Simulation summary

Q: What does unimolecular rate theory on ωB97M(2)//PBE0-D3(BJ) give for gaseous MoO3 (10 Pa in 100 Pa of N2) (remark: the same calculation in ωB97M-V missed its lab check on main-group rates)?
A: The upper-limit log10 k_tot (k_tot in s⁻¹), single-step unimolecular dissociation, all channels, 100 °C is -67.7, the upper-limit log10 k_tot (k_tot in s⁻¹), single-step unimolecular dissociation, all channels, 200 °C is -50.6, the upper-limit log10 k_tot (k_tot in s⁻¹), single-step unimolecular dissociation, all channels, 300 °C is -39.5 and the upper-limit log10 k_tot (k_tot in s⁻¹), single-step unimolecular dissociation, all channels, 400 °C is -31.8.

Task: estimate the r2SCAN+rVV10 result for one tungsten atom on an unsupported, defect-free monolayer of 1H-MoS2 (relaxed adsorption geometry).
Answer: q_Bader(W) 0.76 e, Hirshfeld moment on W 3.64 Bohr magnetons, net spin moment 6 Bohr magnetons, minimum W–S distance 2.36 Å and minimum W–Mo distance 2.98 Å

Task: estimate the RPBE result for a pseudomorphic Os overlayer on Ag(110) (remark: the same calculation in r2SCAN+rVV10 missed its lab check on wetting; two layers have merged into one denser, buckled layer; a layer relaxed to another structure in this method).
Answer: layer-resolved formation energy per atom, ML 3, relative to unstrained bulk metal 0.59 eV

Task: estimate the HSE06 on r2SCAN+rVV10 geometries result for Hf0.5Zr0.5O2 in the tetragonal P42/nmc structure with Fe replacing 6.25% of the cations, charge-balanced by vacancies on 1.56% of the O sites (no applied stress, one SQS realization with cell contents Hf15Zr15Fe2O63) (remark: not checked against measurements).
Answer: calculated band gap Eg (counting any defect levels) 4.12 eV